According to ωB97X-D3(BJ), gaseous SnH3Et⁻ (doublet, anion of: ethyltrihydridotin) (remark: the ion is at best metastable) has a maximum Hirshfeld spin population (α − β) of one monoatomic hydrogen ligand on the central tin of 0.21 and a Hirshfeld spin population on the ethyl ligand of 0.03.